compound & system & functional & remark & result \\
\hline
beta-Si3N4 & B substituting for Si, charge -1, Cs symmetry, local vibrational mode: the 2nd highest of 3, mostly of atoms other than the defect's B, in a phonon gap & RPBE at r2SCAN's lattice & its lab check passed, but had no case like this & harmonic vibrational frequency 797 cm^-1 \\
(101) surface of α-cristobalite SiO2 with 4.9 Q³ silanols/nm² & band of the symmetric C-H stretch of CH3 bonded to Si (one mode per cell) at the reacting site after the step O-H* + SiMe2(NMe2)2 → O-SiMe(NMe2)2* + CH4, 1.6 nm² surface cell & rev-vdW-DF2 & such values missed their lab check in r2SCAN+rVV10; the product may have lower forms & harmonic frequency 2931 cm^-1 \\